First-principles data

Q: What does an optimally tuned hybrid with spin-orbit coupling give for monoclinic CuCsBr2 (space group C2/c, #15)?
A: The computed band-gap energy is 4.86 eV.

Q: What does DFT-HSE06 give for orthorhombic AlTlSBr2 (space group Immm, #71)?
A: The computed band-gap energy is 2.94 eV.

Q: What does DFT-HSE06 give for hexagonal ScLiBr2 (space group P6_3/mmc, #194)?
A: The computed band-gap energy is 0.60 eV.

Task: estimate the DFT-HSE06 result for tetragonal InAgPo2 (space group I-42d, #122).
Answer: computed band-gap energy 0.00 eV

Q: What does DFT-HSE06 give for monoclinic ThTe3 (space group P2_1/m, #11)?
A: The computed band-gap energy is 1.00 eV.

Task: estimate the DFT-HSE06 result for orthorhombic HgAgSBr (space group Pmc2_1, #26).
Answer: computed band-gap energy 2.59 eV

Task: estimate the GW (G0W0@HSE06) result for rhombohedral Al3ScCO4 (space group R3m, #160) (start: HSE06).
Answer: computed band-gap energy 1.53 eV

Task: estimate the r2SCAN+rVV10 result for monoclinic CuYSe2 (space group P2_1/c, #14).
Answer: computed band-gap energy 1.19 eV

Q: What does DFT-PBE give for BC4 (space group R-3m)?
A: The computed band-gap energy is 0.00 eV.

Q: What does DD-r2SCANH with spin-orbit coupling give for rhombohedral HfBaF6 (space group R-3, #148)?
A: The computed band-gap energy is 12.67 eV.

Task: estimate the DFT-HSE06 result for scheelite VErO4 (remark: 4f levels left out).
Answer: computed band-gap energy 4.27 eV

Task: estimate the DFT-r2SCAN result for orthorhombic CrBa2CsTe4 (space group C222_1, #20).
Answer: computed band-gap energy 0.67 eV